m-Hf0.5Zr0.5O2 (space group P21/c) with uncompensated oxygen vacancies at 4.69% of oxygen sites (zero pressure, one Hf16Zr16O61 SQS) was studied in HSE06 (remark: not checked against measurements), where its mean static permittivity (at fixed strain) equals 18.4, its mean optical permittivity equals 4.94, its lowest principal static permittivity (at fixed strain) equals 15.3, its middle principal static permittivity (at fixed strain) equals 18.7 and its highest principal static permittivity (at fixed strain) equals 21.0.